Simulation summary

Task: estimate the Hartree-Fock result for ordered In0.2Al0.8P (#160) (4.5 GPa).
Answer: lowest zone-center optical phonon frequency (negative if imaginary) 63.93 cm-1